Compound, Space group, System, Method, Average volume per atom [Å^3/atom]
orthorhombic TbPtC2, Amm2, uniaxially strained by -1% along [100], PET-OMat-S (machine-learned potential), 14